{"compound": "Fe5Si(110) surface", "space_group": "No. 123", "system": "7.9 Å film", "method": "HSE06", "remark": "doubtful: it includes the strain energy of another functional's geometry", "surface energy γ [J/m^2]": 1.8}
{"compound": "SbH4Br", "space_group": "P4/nmm", "method": "HSE06+D3", "volume [Å³ per atom]": 15}